Computed values

Q: What does DFT (r2SCAN) give for Lu9ZnGa2 [Cmmm] (constrained to the Y9ZnGa2 lattice)?
A: The average DOS within approximately ±0.4 eV of the Fermi level is 0.985 states/eV per atom.

Q: What does optB88-vdW give for Ba3Cu6SiGe2 [C2/m]?
A: The average DOS within approximately ±0.4 eV of the Fermi level is 0.429 states/eV per atom.